We ran transition-state theory on rev-vdW-DF2//r2SCAN+rVV10 on the reaction CoCp(CO)2 → C7H4CoO2* + H* (by C-H scission; CoCp(CO)2 = dicarbonyl(cyclopentadienyl)cobalt) at a full inhibitor layer of acetic acid (bound by AcOH → C2H3O2* + ½ H2; 7.6 per nm²) on clean Ru(0001) (1.57 nm² cell, gas at 10 Pa) (remark: not checked against measurements; a structure isn't fully relaxed; a surface atom is drawn up, over an unknown barrier; from a constrained structure, not a true saddle; the final products' energy is unknown; the inhibitors move aside, over an unknown barrier; with estimated vibrations) and found that its log₁₀ of the net reaction rate per surface site (s⁻¹) at 150 °C, side reactions ignored is -73.7, its log₁₀ of the net reaction rate per surface site (s⁻¹) at 250 °C, side reactions ignored is -59.9 and its log₁₀ of the net reaction rate per surface site (s⁻¹) at 350 °C, side reactions ignored is -50.5.